{"formula": "am-InGaZnO₄", "case": "Zn atom (neighbours O at 1.98, 1.99, 1.99 and 2.05 Å; nearest metal Zn at 3.00 Å; 2.2 Å from the defect) at an O vacancy (charge +2; the missing O was bonded to 1 In, 1 Ga and 2 Zn; nearest metals Ga at 2.0 Å, Zn at 2.1 Å, Zn at 2.2 Å, In at 2.4 Å and Ga at 3.5 Å)", "xc": "HSE06 ΔSCF on r2SCAN geometries", "remark": "not checked against measurements; a learned potential made the glass; without the cell's charged background, about 0.2 eV higher per unit of positive charge", "Zn 2p core-level shift (CLS) from the mean Zn binding energy in the pristine film [eV]": 0.79}